DFT results

SrNi$_{2}$Ge$_{2}$ [I4/mmm] / GGA-PBEsol / mean density of states in a window of roughly ±0.2 eV centred on E$_{F}$: 0.633 states/eV per atom / isotropic shear modulus μ (Hill approximation): 40.60 GPa / polycrystalline Young's modulus (Hill): 104.3 GPa / elastic stiffness constant C$_{11}$: 168.6 GPa / elastic stiffness constant C$_{12}$: 34.99 GPa / elastic stiffness constant C$_{13}$: 56.10 GPa